Relaxed structures from a DFT study of W at the coincidence interface of Ir(111) with N-terminated WC-type TaN(0001)

They can include metastable forms and reference structures, such as a clean host or a free molecule. Learned potentials proposed many of the starting structures, and made any amorphous part.

A slab (Ir92N52Ta39W), relaxed in r2SCAN with the first 42 atoms held:
184
Lattice="10.8748 0 0 -5.4374 9.4178 0 0 0 33.91" pbc="T T F"
Ta 2.518 2.429 13.333
Ta 5.437 3.144 13.303
Ta 8.373 3.817 13.319
Ta 0.431 4.548 13.342
Ta 3.359 5.335 13.327
Ta 6.307 6.026 13.291
Ta -1.634 6.714 13.327
Ta -3.7 8.926 13.334
Ta 4.614 0.254 13.359
Ta 7.546 0.942 13.377
Ta -0.363 1.655 13.379
Ta 1.271 7.481 13.382
Ta 4.24 8.224 13.37
N 5.052 4.891 14.431
N -2.933 5.482 14.431
N 1.413 1.151 14.546
N 4.171 2.059 14.496
N 7.041 2.669 14.458
N -0.926 3.288 14.507
N 2.119 4.188 14.505
N -0.013 6.172 14.508
N 3.01 7.044 14.493
N 6.004 7.678 14.458
N -2.02 8.349 14.47
N 9.274 0.473 14.604
N 0.789 9.212 14.569
Ir 5.238 0.463 16.293
Ir -0.283 5.341 16.341
Ir 3.671 7.456 16.347
Ir 2.227 0.54 16.417
Ir 7.886 0.484 16.431
Ir 10.448 0.524 16.398
Ir 3.841 2.701 16.404
Ir 6.597 2.845 16.402
Ir -1.568 2.986 16.433
Ir 2.414 5.045 16.368
Ir 5.122 5.132 16.416
Ir -3.023 5.276 16.419
Ir 6.372 7.576 16.43
Ir -1.763 7.695 16.357
Ir 1.035 7.58 16.478
Ir 1.052 2.857 16.555
N 9.226 0.483 6.528
N 1.279 1.205 6.518
N 4.205 1.928 6.51
N 7.135 2.653 6.512
N -0.81 3.379 6.517
N 2.118 4.104 6.511
N 5.044 4.825 6.499
N -2.903 5.549 6.503
N 0.025 6.277 6.519
N 2.954 7.001 6.521
N 5.879 7.722 6.511
N -2.07 8.447 6.514
N 0.858 9.174 6.528
Ta 4.62 0.232 7.511
Ta 7.552 0.957 7.521
Ta -0.393 1.684 7.52
Ta 2.531 2.405 7.507
Ta 5.459 3.126 7.494
Ta 8.393 3.853 7.499
Ta 0.449 4.579 7.509
Ta 3.373 5.303 7.501
Ta 6.296 6.027 7.487
Ta -1.647 6.752 7.5
Ta 1.284 7.48 7.519
Ta 4.206 8.209 7.517
Ta -3.747 8.929 7.506
N 9.227 0.471 9.109
N 1.276 1.196 9.099
N 4.204 1.915 9.089
N 7.136 2.632 9.09
N -0.809 3.36 9.097
N 2.112 4.095 9.091
N 5.038 4.82 9.076
N -2.897 5.538 9.078
N 0.032 6.267 9.097
N 2.949 7.003 9.101
N 5.878 7.726 9.088
N -2.06 8.442 9.091
N 0.866 9.162 9.108
Ta 5.459 3.126 10.447
Ta 6.299 6.028 10.439
Ta 4.627 0.231 10.468
Ta 7.555 0.95 10.481
Ta -0.391 1.675 10.481
Ta 2.531 2.406 10.463
Ta 8.392 3.844 10.453
Ta 0.442 4.574 10.465
Ta 3.365 5.307 10.455
Ta -1.644 6.749 10.454
Ta 1.28 7.477 10.481
Ta 4.209 8.203 10.475
Ta -3.735 8.926 10.461
N 5.034 4.829 11.832
N -2.899 5.535 11.835
N 9.236 0.465 11.908
N 1.288 1.197 11.873
N 4.203 1.928 11.864
N 7.131 2.625 11.857
N -0.815 3.352 11.87
N 2.103 4.104 11.861
N 0.027 6.265 11.881
N 2.942 7.003 11.881
N 5.889 7.721 11.854
N -2.051 8.447 11.861
N 0.861 9.167 11.909
Ir 2.42 2.053 18.635
Ir 5.158 2.053 18.585
Ir 7.868 2.094 18.606
Ir 1.047 4.441 18.625
Ir 3.782 4.392 18.593
Ir 6.495 4.43 18.581
Ir -1.669 4.474 18.61
Ir 2.399 6.743 18.592
Ir -3.051 6.805 18.588
Ir -0.34 6.806 18.604
Ir 5.097 6.754 18.588
Ir -4.439 9.128 18.625
Ir -1.695 9.149 18.568
Ir 1.054 9.14 18.604
Ir 3.757 9.116 18.607
Ir -0.321 2.085 18.651
Ir 1.047 1.287 20.846
Ir 3.779 1.281 20.79
Ir 6.479 1.279 20.818
Ir 9.182 1.289 20.811
Ir 2.412 3.63 20.814
Ir 5.128 3.636 20.819
Ir 7.839 3.644 20.819
Ir -0.314 3.656 20.836
Ir -1.684 6.008 20.83
Ir 1.047 5.994 20.831
Ir 3.76 5.988 20.814
Ir 6.477 5.986 20.794
Ir 2.399 8.348 20.811
Ir 5.107 8.344 20.828
Ir -3.035 8.351 20.828
Ir -0.317 8.355 20.834
Ir 5.128 0.498 23.045
Ir 7.845 0.495 23.049
Ir 3.763 2.856 23.046
Ir 6.481 2.857 23.047
Ir 2.395 5.214 23.049
Ir 5.122 5.205 23.045
Ir 7.838 5.217 23.049
Ir 3.761 7.56 23.034
Ir 2.399 0.502 23.072
Ir 10.568 0.491 23.07
Ir 1.051 2.856 23.061
Ir 9.196 2.854 23.058
Ir -0.32 5.205 23.063
Ir -1.684 7.578 23.063
Ir 1.038 7.571 23.07
Ir 6.48 7.569 23.056
Ir -0.295 2.055 25.23
Ir 7.819 2.056 25.241
Ir -1.669 4.436 25.233
Ir -3.034 6.815 25.241
Ir 5.119 6.777 25.236
Ir 3.789 9.13 25.226
Ir 2.412 2.053 25.254
Ir 5.117 2.076 25.272
Ir 3.763 4.424 25.264
Ir 6.446 4.41 25.274
Ir 1.035 4.465 25.28
Ir -0.319 6.787 25.288
Ir 2.353 6.778 25.281
W -4.394 9.143 25.312
Ir -1.655 9.122 25.275
Ir 1.01 9.092 25.297
Ir 1.072 1.28 27.441
Ir 3.794 1.292 27.383
Ir 6.438 1.274 27.38
Ir 9.202 1.297 27.427
Ir -0.346 3.617 27.385
Ir 7.855 3.604 27.379
Ir 2.418 3.683 27.369
Ir -1.799 5.904 27.37
Ir 3.725 5.953 27.376
Ir 6.454 6.03 27.397
Ir -3.088 8.346 27.415
Ir 2.498 8.415 27.374
Ir 5.139 8.36 27.436

A slab (Ir92N52Ta39W), relaxed in r2SCAN with the first 42 atoms held:
184
Lattice="10.8748 0 0 -5.4374 9.4178 0 0 0 33.91" pbc="T T F"
Ta 2.518 2.429 13.333
Ta 5.437 3.144 13.303
Ta 8.373 3.817 13.319
Ta 0.431 4.548 13.342
Ta 3.359 5.335 13.327
Ta 6.307 6.026 13.291
Ta -1.634 6.714 13.327
Ta -3.7 8.926 13.334
Ta 4.614 0.254 13.359
Ta 7.546 0.942 13.377
Ta -0.363 1.655 13.379
Ta 1.271 7.481 13.382
Ta 4.24 8.224 13.37
N 5.052 4.891 14.431
N -2.933 5.482 14.431
N 1.413 1.151 14.546
N 4.171 2.059 14.496
N 7.041 2.669 14.458
N -0.926 3.288 14.507
N 2.119 4.188 14.505
N -0.013 6.172 14.508
N 3.01 7.044 14.493
N 6.004 7.678 14.458
N -2.02 8.349 14.47
N 9.274 0.473 14.604
N 0.789 9.212 14.569
Ir 5.238 0.463 16.293
Ir -0.283 5.341 16.341
Ir 3.671 7.456 16.347
Ir 2.227 0.54 16.417
Ir 7.886 0.484 16.431
Ir 10.448 0.524 16.398
Ir 3.841 2.701 16.404
Ir 6.597 2.845 16.402
Ir -1.568 2.986 16.433
Ir 2.414 5.045 16.368
Ir 5.122 5.132 16.416
Ir -3.023 5.276 16.419
Ir 6.372 7.576 16.43
Ir -1.763 7.695 16.357
Ir 1.035 7.58 16.478
Ir 1.052 2.857 16.555
N 9.226 0.483 6.527
N 1.278 1.205 6.517
N 4.205 1.928 6.51
N 7.135 2.653 6.512
N -0.811 3.378 6.517
N 2.118 4.103 6.511
N 5.044 4.825 6.499
N -2.903 5.549 6.502
N 0.025 6.276 6.518
N 2.954 7.001 6.521
N 5.879 7.722 6.511
N -2.07 8.447 6.513
N 0.858 9.174 6.527
Ta 4.619 0.231 7.511
Ta 7.551 0.957 7.52
Ta -0.394 1.684 7.52
Ta 2.531 2.405 7.506
Ta 5.458 3.126 7.494
Ta 8.393 3.853 7.498
Ta 0.45 4.579 7.508
Ta 3.373 5.303 7.5
Ta 6.297 6.027 7.487
Ta -1.647 6.752 7.499
Ta 1.284 7.479 7.519
Ta 4.206 8.209 7.516
Ta -3.747 8.929 7.505
N 9.227 0.471 9.108
N 1.276 1.196 9.098
N 4.204 1.915 9.089
N 7.136 2.632 9.09
N -0.809 3.36 9.096
N 2.112 4.094 9.09
N 5.038 4.82 9.076
N -2.897 5.538 9.078
N 0.032 6.268 9.096
N 2.949 7.003 9.1
N 5.878 7.726 9.088
N -2.06 8.442 9.091
N 0.866 9.163 9.107
Ta 5.459 3.126 10.446
Ta 6.299 6.028 10.439
Ta 4.627 0.231 10.468
Ta 7.555 0.95 10.481
Ta -0.391 1.675 10.481
Ta 2.531 2.406 10.462
Ta 8.392 3.844 10.452
Ta 0.442 4.574 10.464
Ta 3.365 5.307 10.454
Ta -1.644 6.749 10.454
Ta 1.28 7.477 10.481
Ta 4.209 8.203 10.474
Ta -3.736 8.926 10.46
N 5.034 4.828 11.832
N -2.899 5.535 11.834
N 9.237 0.465 11.908
N 1.288 1.196 11.873
N 4.203 1.928 11.864
N 7.131 2.625 11.857
N -0.815 3.352 11.87
N 2.103 4.104 11.861
N 0.027 6.265 11.88
N 2.942 7.003 11.881
N 5.889 7.721 11.854
N -2.052 8.447 11.861
N 0.861 9.167 11.909
Ir 2.421 2.052 18.638
Ir 5.157 2.051 18.588
Ir 7.869 2.093 18.606
Ir 1.047 4.441 18.625
Ir 3.783 4.39 18.589
Ir 6.496 4.429 18.579
Ir -1.67 4.473 18.611
Ir 2.4 6.741 18.587
Ir -3.05 6.802 18.588
Ir -0.338 6.803 18.605
Ir 5.099 6.752 18.594
Ir -4.441 9.126 18.62
Ir -1.694 9.148 18.572
Ir 1.054 9.141 18.604
Ir 3.759 9.118 18.609
Ir -0.322 2.083 18.655
Ir 1.048 1.287 20.847
Ir 3.767 1.277 20.816
Ir 6.48 1.279 20.82
Ir 9.193 1.28 20.832
Ir 2.415 3.635 20.813
Ir 5.131 3.624 20.795
Ir 7.839 3.643 20.816
Ir -0.312 3.659 20.835
Ir -1.682 6.007 20.829
Ir 1.05 5.996 20.829
Ir 3.761 5.986 20.816
Ir 6.475 5.995 20.816
Ir 5.106 8.341 20.828
Ir -3.024 8.353 20.806
Ir -0.315 8.353 20.836
Ir 2.389 8.35 20.795
Ir 5.129 0.497 23.049
Ir 7.842 0.49 23.048
Ir 3.768 2.862 23.045
Ir 6.481 2.86 23.047
Ir 2.392 5.217 23.041
Ir 7.841 5.216 23.041
Ir 3.772 7.551 23.043
Ir 2.413 0.509 23.063
Ir 10.558 0.492 23.068
Ir 1.055 2.857 23.067
Ir 9.194 2.851 23.058
Ir -0.316 5.211 23.061
Ir 5.124 5.213 23.052
Ir -1.687 7.577 23.068
Ir 1.037 7.568 23.069
Ir 6.475 7.555 23.051
Ir -0.302 2.062 25.234
Ir 7.815 2.056 25.237
Ir -1.666 4.435 25.231
Ir -3.056 6.79 25.246
Ir -4.393 9.127 25.236
Ir 3.774 9.101 25.228
Ir 2.423 2.077 25.255
Ir 5.124 2.084 25.277
Ir 3.764 4.443 25.259
Ir 6.447 4.42 25.265
Ir 1.04 4.476 25.283
W 5.107 6.748 25.319
Ir -0.316 6.781 25.293
Ir 2.374 6.782 25.263
Ir -1.64 9.106 25.289
Ir 1.015 9.09 25.292
Ir 1.078 1.313 27.416
Ir 3.794 1.289 27.374
Ir 6.452 1.281 27.378
Ir 9.206 1.313 27.414
Ir -0.342 3.607 27.385
Ir 7.868 3.607 27.38
Ir 2.423 3.655 27.363
Ir -1.777 5.923 27.37
Ir 3.733 5.991 27.397
Ir 6.474 6.05 27.417
Ir -3.075 8.349 27.404
Ir 5.13 8.325 27.435
Ir 2.514 8.422 27.386

A slab (Ir93N52Ta39W), relaxed in r2SCAN with the first 42 atoms held:
185
Lattice="10.8748 0 0 -5.4374 9.4178 0 0 0 33.91" pbc="T T F"
Ta 2.518 2.429 13.333
Ta 5.437 3.144 13.303
Ta 8.373 3.817 13.319
Ta 0.431 4.548 13.342
Ta 3.359 5.335 13.327
Ta 6.307 6.026 13.291
Ta -1.634 6.714 13.327
Ta -3.7 8.926 13.334
Ta 4.614 0.254 13.359
Ta 7.546 0.942 13.377
Ta -0.363 1.655 13.379
Ta 1.271 7.481 13.382
Ta 4.24 8.224 13.37
N 5.052 4.891 14.431
N -2.933 5.482 14.431
N 1.413 1.151 14.546
N 4.171 2.059 14.496
N 7.041 2.669 14.458
N -0.926 3.288 14.507
N 2.119 4.188 14.505
N -0.013 6.172 14.508
N 3.01 7.044 14.493
N 6.004 7.678 14.458
N -2.02 8.349 14.47
N 9.274 0.473 14.604
N 0.789 9.212 14.569
Ir 5.238 0.463 16.293
Ir -0.283 5.341 16.341
Ir 3.671 7.456 16.347
Ir 2.227 0.54 16.417
Ir 7.886 0.484 16.431
Ir 10.448 0.524 16.398
Ir 3.841 2.701 16.404
Ir 6.597 2.845 16.402
Ir -1.568 2.986 16.433
Ir 2.414 5.045 16.368
Ir 5.122 5.132 16.416
Ir -3.023 5.276 16.419
Ir 6.372 7.576 16.43
Ir -1.763 7.695 16.357
Ir 1.035 7.58 16.478
Ir 1.052 2.857 16.555
W -0.386 7.957 5.59
N 0.04 6.277 6.322
N -2.057 8.427 6.32
N 0.854 9.166 6.331
N 5.048 4.812 6.446
N 9.206 0.456 6.513
N 1.306 1.183 6.502
N 4.199 1.934 6.499
N 7.105 2.654 6.473
N -0.813 3.395 6.5
N 2.147 4.118 6.471
N -2.904 5.527 6.493
N 2.976 6.987 6.51
N 5.889 7.673 6.473
Ta 5.465 3.106 7.424
Ta 3.364 5.303 7.421
Ta 6.313 6.028 7.412
Ta -0.388 1.679 7.497
Ta 2.485 2.388 7.501
Ta 8.428 3.81 7.493
Ta 0.46 4.564 7.54
Ta 4.224 8.255 7.515
Ta -3.755 8.916 7.539
Ta 4.588 0.298 7.632
Ta 7.555 0.965 7.554
Ta -1.685 6.679 7.624
Ta 1.366 7.475 7.638
N 9.22 0.478 9.116
N 1.276 1.187 9.105
N 4.198 1.897 9.112
N 7.17 2.611 9.084
N -0.797 3.364 9.103
N 2.076 4.077 9.084
N 5.039 4.822 9.051
N -2.876 5.543 9.102
N 0.033 6.28 9.06
N 2.936 7.022 9.126
N 5.882 7.768 9.084
N -2.054 8.432 9.057
N 0.853 9.16 9.072
Ta 5.463 3.129 10.429
Ta 3.366 5.304 10.435
Ta 6.296 6.03 10.421
Ta 4.626 0.233 10.48
Ta 7.557 0.951 10.477
Ta -0.39 1.676 10.477
Ta 2.528 2.405 10.462
Ta 8.395 3.842 10.452
Ta 0.441 4.574 10.46
Ta -1.645 6.747 10.468
Ta 1.283 7.477 10.493
Ta 4.21 8.207 10.475
Ta -3.736 8.928 10.457
N 5.034 4.829 11.819
N -2.908 5.532 11.835
N 9.237 0.463 11.907
N 1.29 1.198 11.873
N 4.205 1.936 11.863
N 7.127 2.626 11.854
N -0.816 3.353 11.869
N 2.105 4.108 11.857
N 0.028 6.264 11.885
N 2.948 6.998 11.881
N 5.892 7.718 11.851
N -2.051 8.447 11.865
N 0.861 9.168 11.913
Ir 2.422 2.053 18.638
Ir 5.156 2.052 18.586
Ir 7.866 2.094 18.606
Ir 1.046 4.442 18.624
Ir 3.783 4.392 18.592
Ir 6.495 4.429 18.581
Ir -1.67 4.474 18.61
Ir 2.399 6.744 18.591
Ir -3.052 6.805 18.592
Ir -0.338 6.805 18.605
Ir 5.098 6.754 18.591
Ir -4.44 9.128 18.623
Ir -1.695 9.149 18.573
Ir 1.053 9.143 18.604
Ir 3.756 9.12 18.612
Ir -0.323 2.086 18.655
Ir 1.046 1.291 20.845
Ir 3.768 1.277 20.81
Ir 6.478 1.28 20.814
Ir 9.192 1.285 20.831
Ir 2.411 3.635 20.812
Ir 5.128 3.635 20.814
Ir 7.839 3.644 20.815
Ir -0.314 3.66 20.834
Ir -1.682 6.008 20.829
Ir 1.046 5.995 20.83
Ir 3.757 5.987 20.812
Ir 6.476 5.995 20.813
Ir 2.395 8.347 20.81
Ir 5.103 8.344 20.826
Ir -3.034 8.35 20.826
Ir -0.317 8.353 20.833
Ir 5.128 0.496 23.044
Ir 7.839 0.495 23.044
Ir 3.766 2.86 23.042
Ir 6.479 2.859 23.043
Ir 2.391 5.217 23.045
Ir 5.119 5.204 23.041
Ir 7.839 5.216 23.044
Ir 3.759 7.559 23.035
Ir 6.482 7.559 23.05
Ir 2.412 0.512 23.057
Ir 10.557 0.496 23.068
Ir 1.051 2.86 23.062
Ir 9.194 2.856 23.054
Ir -0.317 5.208 23.06
Ir -1.683 7.578 23.063
Ir 1.037 7.567 23.068
Ir -0.303 2.073 25.234
Ir 7.815 2.062 25.238
Ir -1.664 4.435 25.235
Ir -3.02 6.792 25.241
Ir 5.101 6.762 25.236
Ir -4.384 9.146 25.234
Ir 3.755 9.128 25.225
Ir 2.42 2.082 25.254
Ir 5.12 2.075 25.272
Ir 3.763 4.426 25.27
Ir 6.447 4.407 25.276
Ir 1.036 4.471 25.287
Ir -0.318 6.784 25.293
Ir 2.347 6.777 25.285
Ir -1.64 9.114 25.291
Ir 1.01 9.092 25.295
Ir 1.072 1.307 27.417
Ir 3.796 1.293 27.379
Ir 6.44 1.278 27.384
Ir 9.204 1.299 27.416
Ir -0.35 3.607 27.392
Ir 7.853 3.606 27.386
Ir 2.422 3.674 27.376
Ir -1.808 5.921 27.382
Ir 3.733 5.961 27.381
Ir 6.454 6.027 27.386
Ir -3.086 8.339 27.395
Ir 5.13 8.348 27.414
Ir 2.515 8.415 27.384

A slab (Ir92N52Ta39W), relaxed in r2SCAN with the first 42 atoms held:
184
Lattice="10.8748 0 0 -5.4374 9.4178 0 0 0 33.91" pbc="T T F"
Ta 2.518 2.429 13.333
Ta 5.437 3.144 13.303
Ta 8.373 3.817 13.319
Ta 0.431 4.548 13.342
Ta 3.359 5.335 13.327
Ta 6.307 6.026 13.291
Ta -1.634 6.714 13.327
Ta -3.7 8.926 13.334
Ta 4.614 0.254 13.359
Ta 7.546 0.942 13.377
Ta -0.363 1.655 13.379
Ta 1.271 7.481 13.382
Ta 4.24 8.224 13.37
N 5.052 4.891 14.431
N -2.933 5.482 14.431
N 1.413 1.151 14.546
N 4.171 2.059 14.496
N 7.041 2.669 14.458
N -0.926 3.288 14.507
N 2.119 4.188 14.505
N -0.013 6.172 14.508
N 3.01 7.044 14.493
N 6.004 7.678 14.458
N -2.02 8.349 14.47
N 9.274 0.473 14.604
N 0.789 9.212 14.569
Ir 5.238 0.463 16.293
Ir -0.283 5.341 16.341
Ir 3.671 7.456 16.347
Ir 2.227 0.54 16.417
Ir 7.886 0.484 16.431
Ir 10.448 0.524 16.398
Ir 3.841 2.701 16.404
Ir 6.597 2.845 16.402
Ir -1.568 2.986 16.433
Ir 2.414 5.045 16.368
Ir 5.122 5.132 16.416
Ir -3.023 5.276 16.419
Ir 6.372 7.576 16.43
Ir -1.763 7.695 16.357
Ir 1.035 7.58 16.478
Ir 1.052 2.857 16.555
N 9.226 0.483 6.527
N 1.279 1.205 6.517
N 4.205 1.928 6.51
N 7.135 2.653 6.512
N -0.811 3.378 6.517
N 2.118 4.103 6.511
N 5.044 4.825 6.499
N -2.903 5.549 6.502
N 0.025 6.276 6.518
N 2.954 7.001 6.521
N 5.879 7.722 6.51
N -2.07 8.447 6.513
N 0.858 9.174 6.527
Ta 4.619 0.231 7.51
Ta 7.551 0.958 7.52
Ta -0.394 1.684 7.52
Ta 2.531 2.405 7.506
Ta 5.458 3.126 7.494
Ta 8.393 3.853 7.498
Ta 0.45 4.579 7.508
Ta 3.373 5.303 7.5
Ta 6.297 6.027 7.486
Ta -1.647 6.752 7.499
Ta 1.284 7.479 7.519
Ta 4.206 8.209 7.516
Ta -3.747 8.929 7.505
N 9.227 0.471 9.108
N 1.276 1.196 9.098
N 4.204 1.915 9.088
N 7.136 2.632 9.09
N -0.809 3.36 9.096
N 2.112 4.094 9.09
N 5.038 4.82 9.076
N -2.897 5.538 9.078
N 0.032 6.268 9.096
N 2.949 7.003 9.1
N 5.878 7.726 9.088
N -2.06 8.442 9.091
N 0.866 9.162 9.107
Ta 5.459 3.126 10.446
Ta 6.299 6.028 10.439
Ta 4.627 0.231 10.468
Ta 7.555 0.95 10.481
Ta -0.391 1.675 10.481
Ta 2.531 2.406 10.462
Ta 8.392 3.844 10.452
Ta 0.442 4.574 10.464
Ta 3.365 5.307 10.454
Ta -1.644 6.749 10.454
Ta 1.28 7.477 10.481
Ta 4.209 8.203 10.474
Ta -3.735 8.926 10.46
N 5.034 4.828 11.832
N -2.899 5.535 11.834
N 9.237 0.465 11.908
N 1.288 1.196 11.873
N 4.203 1.928 11.863
N 7.131 2.625 11.857
N -0.815 3.352 11.87
N 2.103 4.104 11.86
N 0.027 6.265 11.88
N 2.942 7.003 11.881
N 5.889 7.721 11.854
N -2.052 8.447 11.861
N 0.861 9.167 11.909
Ir 5.157 2.05 18.584
Ir 7.868 2.094 18.604
Ir 1.046 4.444 18.622
Ir 3.782 4.391 18.591
Ir 6.494 4.428 18.581
Ir -1.67 4.474 18.61
Ir 2.4 6.744 18.592
Ir -3.052 6.804 18.591
Ir -0.339 6.806 18.602
Ir 5.099 6.754 18.59
Ir -4.44 9.126 18.621
Ir -1.695 9.148 18.57
Ir 1.055 9.141 18.604
Ir 3.758 9.119 18.611
Ir -0.325 2.086 18.652
Ir 2.419 2.053 18.651
Ir 1.047 1.291 20.838
Ir 3.77 1.275 20.81
Ir 6.481 1.28 20.814
Ir 9.191 1.286 20.831
Ir 2.413 3.636 20.813
Ir 5.13 3.634 20.811
Ir 7.839 3.644 20.814
Ir -0.314 3.662 20.832
Ir -1.681 6.007 20.828
Ir 1.047 5.998 20.83
Ir 3.76 5.989 20.813
Ir 6.477 5.994 20.812
Ir -3.033 8.347 20.824
Ir 2.397 8.348 20.818
Ir 5.103 8.342 20.826
Ir -0.313 8.351 20.834
Ir 5.121 0.504 23.023
Ir 7.846 0.495 23.048
Ir 10.575 0.506 23.036
Ir 3.766 2.859 23.044
Ir 6.479 2.855 23.049
Ir 2.396 5.204 23.023
Ir 5.117 5.204 23.047
Ir 7.839 5.215 23.046
Ir 3.763 7.562 23.039
Ir 2.413 0.509 23.055
Ir 1.052 2.859 23.06
Ir 9.194 2.853 23.056
Ir -0.311 5.209 23.059
Ir -1.678 7.579 23.063
Ir 1.045 7.569 23.081
Ir 6.48 7.559 23.052
Ir -0.308 2.065 25.229
Ir 7.814 2.065 25.25
Ir -1.658 4.431 25.238
Ir -3.019 6.796 25.244
Ir 5.105 6.758 25.248
Ir -4.392 9.143 25.23
Ir 2.41 2.074 25.264
Ir 5.112 2.062 25.256
Ir 3.749 4.421 25.254
Ir 6.443 4.403 25.29
Ir 1.044 4.471 25.277
Ir -0.318 6.782 25.289
Ir 2.344 6.783 25.332
Ir -1.634 9.118 25.281
Ir 1.015 9.084 25.342
Ir 3.736 9.116 25.273
Ir 1.037 1.283 27.413
Ir 3.785 1.283 27.381
Ir 6.43 1.309 27.406
Ir 9.182 1.28 27.424
Ir -0.318 3.647 27.392
Ir 7.883 3.604 27.397
Ir 2.41 3.664 27.377
Ir -1.797 5.926 27.379
Ir 3.756 5.935 27.402
Ir 6.469 6.05 27.397
Ir -3.035 8.344 27.395
Ir 5.103 8.335 27.424
W 2.517 8.415 27.353
